Simulation summary

At the harmonic transition-state theory on r²SCAN+rVV10//rev-vdW-DF2 level, formation of cyclo[CCCHCHCHCH]* and H* from cyclo[CCHCHCHCHCH]* on the Ir(211) facet (remark: the same calculation in rev-vdW-DF2 missed its lab check on barriers) shows a log10(kf/s⁻¹) at 200 °C of 3.3, a log10(kf/s⁻¹) at 300 °C of 5.1, a log10(kf/s⁻¹) at 400 °C of 6.3 and a log10 of the reverse rate coefficient in s⁻¹ per surface site at 300 °C, for unit coverages of the reacting species of 4.4.

At the PBE0-D3(BJ)//ωB97X-D3(BJ) level, the dissociative attachment process e + MoBr₅ → Br + MoBr₄⁻ in the gas phase (remark: not checked against measurements) shows a thermochemical onset at 0 K of -1.54 eV.

According to rev-vdW-DF2 on r²SCAN+rVV10 geometries, one Mo atom on free-standing monolayer 1H-MoS2 with Nb in place of one Mo (remark: not checked against measurements; a trap on the path costs more to leave; assumes that the spin changes freely) has an activation energy for penetration of the sheet from the site where it lands of 2.37 eV.

At the r²SCAN-D4//ωB97X-D3(BJ) level, dissociative electron ionisation of an isolated YOF molecule into YO⁺, atomic fluorine and 2 outgoing electrons (remark: not checked against measurements) shows a thermochemical onset at 0 K of 12.03 eV.

At the ωB97M-V//ωB97X-D3(BJ) level, the gas-phase dissociation InMe3(NH3)⁻ (in loosely held pieces) → InMe2(NH3)⁻ (as loosely held pieces) + CH3 (remark: not checked against measurements; the ion is at best metastable; a dipole-bound anion wouldn't show in this basis) shows an E_diss at 0 K of 1.72 eV.

At the PBEsol + harmonic transition-state theory on rescaled r²SCAN geometries and vibrations level, an extra O atom in amorphous TiSi (mean over cells, no tunneling) (remark: not checked against measurements; a site's energy may be too low, if the glass itself settled; a most stable site has a host atom moved to another place, and a lower one may have been missed; for H in metallic glasses such barriers are mostly above the measured ones; a learned potential made the glass; may be off by several orders of magnitude) shows a log10 diff. coeff. (m²/s) at 25 °C of -39.7, a log10 diff. coeff. (m²/s) at 100 °C of -33.1 and a log10 diff. coeff. (m²/s) at 400 °C of -21.3.

At the r²SCAN on r²SCAN+rVV10 geometries level, intact adsorbed B2H6 on bare C54-TiSi2(001) (coverage 0.64 per nm²) (remark: the thin slab distorts; the surface is metastable, as it has a lower form; at best metastable, as a reacted form is lower) shows a work function of the adsorbate-covered surface of 3.70 eV.

According to HSE06 on r²SCAN geometries, an In atom (bonded to 6 O; 3.81 Å from the defect) at an O vacancy (charge 0; the missing O was bonded to 4 In; nearest metals In at 1.9 Å, In at 2.2 Å, In at 2.6 Å, In at 2.7 Å and Zn at 3.2 Å) in amorphous multicomponent oxide with In, Ga and Zn cations in a mole ratio of 2:1:1 (remark: such values missed their lab check, which had only other elements; a learned potential made the glass) has a ¹¹⁵In quadrupole coupling C_Q (eQV_zz/h) of 256 MHz.

At the PBE0-D3(BJ) level, the gas-phase reaction SnH3(vinyl) → SnH4 + C2H2 (remark: not checked against measurements) shows an enthalpy change of the reaction at 298 K of 171.5 kJ mol⁻¹ and an entropy of reaction at 298 K and 1 bar of 115 J/(mol K).

According to r²SCAN with HSE06 band edges, Cr on Ti's site in tetragonal PbTiO3 (P4mm) (remark: less sure for a partly filled d or f shell; a charge may not be stable; the host's gap is unsure; this method missed its lab check) has an ε(+/2+) − Ev of 0.23 eV and an Ec − ε(+/2+) of 2.83 eV.

At the rev-vdW-DF2 level, CH₃C(C)CH_ad on N-term. ε-TaN(101̄1) (remark: this method missed its lab check) shows a formation energy relative to CH₄(g) and H₂(g) of 3.13 eV.

At the LDA level, perovskite SrTiO₃ with 1 Ti replaced by Zn and 2 Sr by La in a supercell of 8 formula units (lowest-energy configuration found, zero stress, space group P1, pseudocubic axes with a ≤ b ≤ c) (remark: not checked against measurements) shows an a-axis length of 3.854 Å, a lattice constant b of 3.862 Å, a c-axis lattice constant of 3.878 Å, a V/Z of 57.73 Å^3, a ⟨B–X–B⟩ angle (B = octahedral cation, X = bridging anion) of 165.1 deg and a largest deviation of α, β or γ from 90° of 0.3 deg.

According to PBEsol, a cluster of 3 Pt atoms on a MoS₂ monolayer (no chemical reaction with the support) (remark: the same calculation in r2SCAN+rVV10 missed its lab check) has an energy of the heaped or upright form less the flat-lying form of 0.11 eV.

At the PBEsol on rescaled r²SCAN geometries level, an isolated 3.92 nm thick (111) slab of Cu (No. 225) (19 monolayers, 300 K, transport along [12̄1]) (remark: not checked against measurements) shows a Sharvin conductance per unit width with EF shifted by -0.2 eV of 54.2 G₀/nm, a Sharvin conductance per unit width with EF shifted by -0.1 eV of 54.6 G₀/nm, a Sharvin conductance per unit width with EF shifted by +0.1 eV of 55.2 G₀/nm and a Sharvin conductance per unit width with EF shifted by +0.2 eV of 55.3 G₀/nm.

According to ωB97M-V//ωB97X-D3(BJ), gaseous Se(NMe2)(OH) (name: (dimethylamido)(hydroxo)selenium) has a Se 4p component of the MO hosting the attached electron after geometry relaxation of the anion of 53 %, a N 2p component of the MO hosting the attached electron after geometry relaxation of the anion of 20 %, an O 2p component of the MO hosting the attached electron after geometry relaxation of the anion of 17 %, a H 1s component of the MO hosting the attached electron after geometry relaxation of the anion of 4 % and a root-mean-square orbital radius r_rms of the excess electron (relaxed anion) of 1.9 Å.

At the ωB97M-V/C-PCM//B3LYP-D4 level, the H₂PO₄⁻-assisted Si–O hydrolysis step in the aqueous etching of SiO₂ (modeled by the SiF₃-OSi(OH)₃ cluster) (explicit solvation by 3 further H2O, 1 mol dm⁻³ etchant, by an associative mechanism) (remark: this method missed its lab check; the change with temperature is unreliable; a lower path may exist) shows a log10(k_Eyring/s⁻¹) per bond at 80 °C with 1 mol/L etchant of 4.6 and a log10(k_Eyring/s⁻¹) per bond at 160 °C with 1 mol/L etchant of 6.3.